Simulation summary

When the (010) orthorhombic NaO3 surface in No. 44 (film thickness 10.8 Å) is calculated with DFT (PBEsol), the DOS within ~0.2 eV of E_F is 0.368 states/eV per atom. We ran PBEsol+DMFT on orthorhombic MnCuYTe3 in No. 63 and found that its calculated band-gap energy is 0.00 eV.